Computed values

compound; theory; adatom–Co bond length (shortest) at the most stable site [angstrom]; vertical distance above the outermost atom of the clean surface, at the minimum-energy site [angstrom]; Bader charge at the preferred adsorption site [e]; unsigned Hirshfeld spin moment of the adatom in its ground-state adsorption site [μ_B]; relative energy of the hcp site with respect to the fcc site [eV]
Pt adatom on Co(0001); RPBE; 2.43; 1.94; -0.50; 0.60; -0.127